Computed values

At the GW (G₀W₀@r²SCAN) level, tetragonal Mg$_{3}$BeTe$_{4}$ (I$\bar{4}$2m) shows a calculated bandgap energy of 3.62 eV.
At the PBEsol level, hexagonal SnAuPr (P6$_{3}$mc) (fixed PrAuGe cell) shows a D(E) averaged from about 0.2 eV below to about 0.2 eV above E$_{F}$ of 2.432 states/eV per atom, a spin polarization around the Fermi energy of 95.39 % and a largest single-site spin moment (m$_{max}$) of 1.921 Bohr magnetons.
At the MACE-MPA-0 (machine-learned potential) level, monoclinic ThLaN$_{2}$I (P2$_{1}$/m) (under 2 GPa) shows an atomic volume of 25.0 Å³ per atom.
According to r2SCAN, tetragonal CdBeSe$_{2}$ (P$\bar{4}$m2) ((001)-plane biaxial strain: +0.5%) has an a-axis lattice constant of 3.935 angstrom, a c of 5.845 angstrom, a crystal density of 5.125 g/cm³, a mean NN distance of 2.378 angstrom, a shortest Cd–neighbor distance in the first coordination shell of 2.627 angstrom and a maximum distance from Cd to its first-shell neighbors of 2.627 angstrom.
According to SevenNet-0 (machine-learned potential), trigonal RhNaS$_{2}$ (P$\bar{3}$m1) (remark: without LO-TO splitting) has a highest phonon wavenumber at q = 0 (without LO–TO splitting) of 296 cm^-1.
At the r2SCAN level, P4Te3 (R-3m) (remark: doubtful: it relaxed to a cell whose proportions differ from the given one's by over 8%) shows an elastic stiffness c33 of 11.98 GPa, an elastic stiffness c44 of 27.05 GPa, a Hill-averaged Poisson ratio of 0.243, a polycrystalline longitudinal sound velocity of 3.067 km/s, a shear sound speed (polycrystalline) of 1.788 km/s and an elastic Debye temperature θ$_{D}$ of 206.2 K.
At the MACE-MPA-0 (machine-learned potential) level, YZnPO (P4/nmm) shows an E$_{form}$ of -1.88 eV per atom.
According to r²SCAN+D3(BJ), AsFCl2 (Cm) (at 1.5 GPa) (remark: doubtful: it relaxed to a cell whose proportions differ from the given one's by over 8%) has a calculated lowest direct band-gap energy E$_{dir}$ of 4.088 eV.
According to TPSS, Y6O (P-31m) has an atomic volume of 27.2 Å³ per atom.
At the GAM level, In2Ga3As2Sb3 (R3m) shows an atomic volume of 31.5 Å³ per atom.
At the r2SCAN level, orthorhombic Al$_{2}$GaPt (Cmcm) shows an E$_{form}$ of -0.58 eV per atom.
At the rVV10 level, triclinic ordered HfS$_{0.5}$Se$_{1.5}$ (P$\bar{1}$) shows an atomic volume of 25.7 Å³ per atom.